Simulation summary

We ran PBEsol on 3.12 cat.% Ga + 3.12 cat.% Sc co-doped tetragonal ZrO2 (P42/nmc) with compensating O vacancies on 1.56% of O sites (zero stress, one Zr30GaScO63 special quasirandom structure (SQS)) (remark: not checked against measurements) and found that its mean electronic dielectric constant is 5.52.
We ran transition-state theory on r2SCAN+rVV10 on the reaction Mo(CO)6 → Mo(CO)5* + CO at a full inhibitor layer of CF3COOH (bound by CF3COOH + OH* → C2O2F3* + H2O; 3.6 per nm²), less one molecule per cell, on non-crystalline Al2O3 with 7.2 surface OH groups per square nanometer (supercell area 1.11 nm², p_gas = 10 Pa) (remark: not checked against measurements; one patch of a glass that a learned potential made; the slab has a lower form; with estimated vibrations) and found that its log10 of the prefactor of the reaction from the adsorbed state in s⁻¹ at 250 °C is 13.1 and its decadic logarithm of the rate coefficient in s⁻¹ for reaction out of the adsorbed state at 250 °C is -3.8.
We ran rev-vdW-DF2 on the band of the symmetric P-H stretch of PH2 bonded to Si (one mode per cell) at the reacting site after the step PH3(g) → PH2* + H* (at an adatom and the nearest rest atom (bare Si and bare Si)) on clean Si(111)-2×2 with adatoms (1.5 nm² cell) (remark: not checked against measurements; the product may have lower forms) and found that its per-cell infrared absorption intensity for light polarized normal to the surface is 3.7 km/mol.
We ran LAK on r2SCAN geometries on an H atom (of a hydroxyl; nearest O at 0.988 and 1.82 Å; its O has Ga at 1.89 Å (which has 3 O), Ga at 1.95 Å (4 O)) at an O vacancy holding two H (charge +2; as one H on metal and a hydroxyl; the missing O was bonded to 1 Ga and 3 Zn; nearest metals Ga at 1.7 Å, Zn at 2.0 Å, Zn at 2.1 Å, Zn at 2.4 Å and Ga at 3.3 Å) in amorphous In-Ga-Zn oxide (In:Ga:Zn = 1:3:6) (remark: such values missed their lab check, which had only other elements; a learned potential made the glass; includes a lasting rearrangement of the glass) and found that its C_Q (e²qQ/h) of ²H is 0.227 MHz and its EFG tensor asymmetry is 0.11.
We ran PBEsol ΔSCF on r2SCAN+rVV10 geometries on an N atom (in C12H30HfN3; bonded to 2 C and Hf; one of 3 alike) of the adsorbed product of the step O-H* + Hf(NEt2)4 → O-Hf(NEt2)3* + HNEt2 on α-cristobalite SiO2(101) slab with single (Q3) silanols at a coverage of 4.9 nm⁻² (at a coverage of 0.61/nm²) (remark: not checked against measurements; the product may have lower forms) and found that its core-level N 1s binding-energy shift (relative to N bonded to 2 C and Hf in gaseous Hf(NEt2)4) is 0.30 eV.
We ran r2SCAN-D4//ωB97X-D3(BJ) on the gas-phase dissociative electron attachment e⁻ + V(iPr)Cl3 → V(iPr)Cl2⁻ (rearranged) + Cl (remark: not checked against measurements) and found that its thermodynamic threshold (T = 0 K) is 1.98 eV.
We ran r2SCAN+rVV10 on Mg-Hf co-doped wurtzite AlN with 8.33% Mg and 8.33% Hf on the cation sites ((0001)-oriented film at +2% biaxial strain, single Al40Mg4Hf4N48 special quasirandom structure) (remark: not checked against measurements) and found that its longitudinal sound velocity v_33^D is 8.75 km s⁻¹.
When the Σ17[1-10](223) symmetric tilt GB in BCC Nb is calculated with r2SCAN (remark: not checked against measurements), the work of separation W_sep to relaxed, clean crystal surfaces is 4.17 J/m² and the W_sep (perfect crystal, cleaved on the boundary planes) is 5.10 J/m².
When an O vacancy with added 2 F near the interface of amorphous HfO2 on amorphous In3GaZn2O8 (0.1 Å into the amorphous HfO2 from interface 1) is calculated with r2SCAN (remark: one site in one model; one charge is only metastable; the glass itself may hold the carrier; the same calculation in HSE06 missed its lab check), the E(+1/0) − E_V, with E_V of amorphous In3GaZn2O8 is -0.35 eV.
When the V_O–La_Hf defect associate at the (011) wall between head-to-tail 90° domains in polar Pca2₁ HfO2 (a twin that exchanges b and c, by the operation (a,c,b), charge +1, defect at (0, 0, 0) and (0.25, -0.25, -0.25) of the non-polar parent's cell, 3-fold O site, one defect per 74 Å² of wall) is calculated with LDA on r2SCAN+rVV10 geometries (remark: not checked against measurements; the periodic cell distorts the wall's potential step; the wall slides freely from some places; uncorrected for its images' field, which can attract the wall), the domain-wall binding energy of the defect (positive = bound) is 0.696 eV.
When polar orthorhombic (Pca21) ZrO2 (biaxial strain +1% in the (111) film plane, domain-wall-free switching through Pbcm with oxygen anions penetrating the cation planes) is calculated with r2SCAN+rVV10, the mean displacement of the anion sublattice relative to the cation sublattice is 0.719 Å and the anion effective charge Z_eff averaged over its displacement is -2.03 e.
When a surface Hf atom (bonded to 6 O, and to O of the adsorbate; 1.6 Å below the adsorbate-free surface's top heavy atom; one of 2 alike) beside intact adsorbed Si(OEt)4 on hydroxylated monoclinic HfO2 (-111) facet with 2.3 terminal OH and 2.3 μ-OH groups per nm² (at a coverage of 0.76/nm²) is calculated with HSE06 ΔSCF on r2SCAN+rVV10 geometries (remark: its lab check passed, but had no case like this; its calibration, in a metal, may not carry over; less sure for a transition metal in a compound), the Hf 4f7/2 XPS binding energy referred to the vacuum level of the surface before adsorption and calibrated to a single measured peak is 21.32 eV.